Crystal, Space group, Method, Remark, Result
GeSi₆C₆Sn, "R3m, No. 160", r²SCAN, -, lattice parameter a 3.219 Å; c-axis lattice parameter 57.45 Å; crystallographic density Dx 4.174 g cm⁻³; average nearest-neighbor distance ⟨dNN⟩ 1.925 Å
TaGeW₂Si₂, "Amm2, No. 38", HSEsol, -, volume per atom 15 A^3/atom
scheelite-type BaWO4, I41/a, HSE06, -, volume per atom 17 A^3/atom
V₂AlN, "P6₃/mmc, No. 194", RPA@PBEsol, doubtful: it includes the strain energy of another functional's geometry, formation enthalpy -0.8 eV/atom